Relaxed structures from a DFT study of SnCl4 adsorbed on Si(111), with one H on each top Si atom

They can include metastable forms and reference structures, such as a clean host or a free molecule. Learned potentials proposed many of the starting structures, and made any amorphous part.

A slab (Cl4H18Si54Sn), relaxed in r2SCAN+rVV10 with the first 27 atoms held:
77
Lattice="11.531 0 0 -5.7655 9.9862 0 0 0 31" pbc="T T F"
H 1.922 1.11 5
H 5.766 1.11 5
H 9.609 1.11 5
H 0 4.438 5
H 3.844 4.438 5
H 7.687 4.438 5
H -1.922 7.767 5
H 1.922 7.767 5
H 5.766 7.767 5
Si 1.922 1.11 6.496
Si 5.766 1.11 6.496
Si 9.609 1.11 6.496
Si 0 4.438 6.496
Si 3.844 4.438 6.496
Si 7.687 4.438 6.496
Si -1.922 7.767 6.496
Si 1.922 7.767 6.496
Si 5.766 7.767 6.496
Si 0 0 7.28
Si 3.844 0 7.28
Si 7.687 0 7.28
Si -1.922 3.329 7.28
Si 1.922 3.329 7.28
Si 5.766 3.329 7.28
Si -3.844 6.657 7.28
Si 0 6.657 7.28
Si 3.844 6.657 7.28
Si 0 0 9.631
Si 3.844 0 9.628
Si 7.688 0 9.631
Si -1.922 3.327 9.631
Si 1.922 3.328 9.628
Si 5.766 3.328 9.628
Si -3.844 6.657 9.628
Si 0 6.657 9.628
Si 3.844 6.657 9.628
Si 0.002 2.219 10.42
Si 3.845 2.219 10.413
Si 7.687 2.219 10.42
Si -1.921 5.547 10.414
Si 1.923 5.547 10.414
Si 5.766 5.547 10.414
Si -3.843 8.876 10.414
Si 0.001 8.876 10.414
Si 3.845 8.874 10.42
Si 0.006 2.221 12.774
Si 3.845 2.219 12.763
Si 7.683 2.221 12.774
Si -1.921 5.548 12.764
Si 1.923 5.546 12.764
Si 5.766 5.546 12.764
Si -3.841 8.875 12.764
Si 0 8.875 12.764
Si 3.845 8.869 12.774
Si 1.928 1.105 13.53
Si 5.762 1.105 13.53
Si 9.611 1.108 13.513
Si 0.002 4.442 13.53
Si 3.845 4.437 13.528
Si 7.689 4.442 13.531
Si -1.92 7.766 13.528
Si 1.919 7.763 13.53
Si 5.772 7.763 13.53
H 1.942 1.099 15.025
H 5.748 1.099 15.024
H 9.611 1.108 15.007
H 3.845 4.437 15.024
H 0.003 4.457 15.025
H 7.688 4.455 15.025
H -1.92 7.766 15.024
H 1.906 7.754 15.025
H 5.786 7.754 15.024
Cl 3.858 8.897 17.25
Cl -0.04 2.189 17.266
Cl 7.717 2.166 17.269
Sn 9.611 1.085 17.993
Cl 9.613 1.07 20.291

A slab (Cl4H18Si54Sn), relaxed in r2SCAN+rVV10 with the first 27 atoms held:
77
Lattice="11.531 0 0 -5.7655 9.9862 0 0 0 31" pbc="T T F"
H 1.922 1.11 5
H 5.766 1.11 5
H 9.609 1.11 5
H 0 4.438 5
H 3.844 4.438 5
H 7.687 4.438 5
H -1.922 7.767 5
H 1.922 7.767 5
H 5.766 7.767 5
Si 1.922 1.11 6.496
Si 5.766 1.11 6.496
Si 9.609 1.11 6.496
Si 0 4.438 6.496
Si 3.844 4.438 6.496
Si 7.687 4.438 6.496
Si -1.922 7.767 6.496
Si 1.922 7.767 6.496
Si 5.766 7.767 6.496
Si 0 0 7.28
Si 3.844 0 7.28
Si 7.687 0 7.28
Si -1.922 3.329 7.28
Si 1.922 3.329 7.28
Si 5.766 3.329 7.28
Si -3.844 6.657 7.28
Si 0 6.657 7.28
Si 3.844 6.657 7.28
Si 3.844 0 9.628
Si 7.688 0 9.628
Si -1.922 3.328 9.628
Si 1.923 3.329 9.628
Si 5.766 3.329 9.628
Si -3.844 6.658 9.631
Si 0 6.657 9.628
Si 3.845 6.658 9.631
Si -5.765 9.985 9.631
Si 0.001 2.219 10.414
Si 3.845 2.218 10.413
Si 7.688 2.219 10.414
Si -1.921 5.547 10.414
Si 1.923 5.547 10.414
Si 5.766 5.546 10.42
Si -3.842 8.877 10.42
Si 0.001 8.877 10.414
Si 3.843 8.877 10.42
Si 0.001 2.22 12.764
Si 3.845 2.218 12.764
Si 7.688 2.219 12.764
Si -1.919 5.546 12.764
Si 1.922 5.547 12.764
Si 5.767 5.541 12.774
Si -3.837 8.879 12.774
Si 0.001 8.877 12.764
Si 3.84 8.879 12.774
Si 1.923 1.114 13.53
Si 5.767 1.109 13.528
Si 9.611 1.114 13.53
Si 0.002 4.437 13.528
Si 3.841 4.435 13.53
Si 7.694 4.435 13.53
Si -1.915 7.763 13.53
Si 1.919 7.764 13.53
Si 5.767 7.766 13.513
H 1.925 1.129 15.025
H 5.767 1.109 15.024
H 9.61 1.13 15.024
H 0.002 4.437 15.024
H 3.828 4.426 15.025
H 7.706 4.426 15.025
H -1.901 7.756 15.024
H 1.906 7.757 15.025
H 5.767 7.766 15.007
Cl 5.755 5.591 17.261
Cl -3.868 8.845 17.254
Cl 3.891 8.871 17.258
Sn 5.771 7.771 17.99
Cl 5.774 7.775 20.287

A slab (Cl4H18Si54Sn), relaxed in r2SCAN+rVV10 with the first 27 atoms held:
77
Lattice="11.531 0 0 -5.7655 9.9862 0 0 0 31" pbc="T T F"
H 1.922 1.11 5
H 5.766 1.11 5
H 9.609 1.11 5
H 0 4.438 5
H 3.844 4.438 5
H 7.687 4.438 5
H -1.922 7.767 5
H 1.922 7.767 5
H 5.766 7.767 5
Si 1.922 1.11 6.496
Si 5.766 1.11 6.496
Si 9.609 1.11 6.496
Si 0 4.438 6.496
Si 3.844 4.438 6.496
Si 7.687 4.438 6.496
Si -1.922 7.767 6.496
Si 1.922 7.767 6.496
Si 5.766 7.767 6.496
Si 0 0 7.28
Si 3.844 0 7.28
Si 7.687 0 7.28
Si -1.922 3.329 7.28
Si 1.922 3.329 7.28
Si 5.766 3.329 7.28
Si -3.844 6.657 7.28
Si 0 6.657 7.28
Si 3.844 6.657 7.28
Si 0 0 9.629
Si 3.844 0 9.627
Si 7.689 0 9.629
Si -1.921 3.328 9.629
Si 1.922 3.329 9.631
Si 5.766 3.329 9.631
Si -3.844 6.657 9.627
Si 0.001 6.657 9.627
Si 3.844 6.657 9.631
Si 0.001 2.219 10.419
Si 3.845 2.218 10.417
Si 7.688 2.219 10.419
Si -1.921 5.548 10.411
Si 1.922 5.548 10.417
Si 5.767 5.548 10.418
Si -3.843 8.876 10.41
Si 0.001 8.876 10.411
Si 3.845 8.876 10.419
Si 0.001 2.219 12.772
Si 3.845 2.213 12.77
Si 7.689 2.219 12.772
Si -1.921 5.549 12.759
Si 1.918 5.55 12.77
Si 5.772 5.55 12.771
Si -3.841 8.875 12.759
Si 0 8.875 12.759
Si 3.845 8.876 12.772
Si 1.922 1.103 13.53
Si 5.768 1.103 13.53
Si 9.611 1.109 13.534
Si -0.004 4.439 13.53
Si 3.845 4.437 13.51
Si 7.694 4.439 13.53
Si -1.92 7.766 13.524
Si 1.919 7.77 13.53
Si 5.771 7.77 13.53
H 1.924 1.084 15.024
H 5.768 1.084 15.025
H 9.611 1.109 15.03
H -0.019 4.45 15.024
H 3.846 4.437 15.004
H 7.711 4.449 15.025
H -1.92 7.766 15.019
H 1.902 7.779 15.024
H 5.788 7.779 15.024
Cl 1.955 3.343 17.232
Cl 5.729 3.346 17.237
Cl 3.838 6.614 17.233
Sn 3.84 4.435 17.963
Cl 3.836 4.435 20.261
